DFT results

When PtNiGe2 (P2_1/c, monoclinic) (-3.6% uniaxial strain along [001], other dimensions held) is calculated with CHGNet 0.3.0 (machine-learned potential) (remark: doubtful: it relaxed to a cell whose proportions differ from the given one's by over 8%), the energy relative to the unstrained cell is 12.51 meV/atom and the uniaxial stress, positive in tension is -6.815 GPa.

When a 2D form of MoSSe (+3.6% uniaxial strain along a shortest lattice vector) is calculated with Stillinger-Weber (force field), the energy relative to the unstrained cell is 11.02 meV/atom and the uniaxial stress, positive in tension is 3.194 N/m.